Calculated properties

Q: What does r2SCAN give for the (110) surface of BeTe [F-43m] (20.0 Å slab, relaxed in the 1×1 cell, cut between atomic planes 2.00 Å apart, with Be and Te outermost on both sides) (remark: on a k-mesh that may miss the band edges)?
A: The theoretical electronic gap of the slab including its surface bands is 2.07 eV.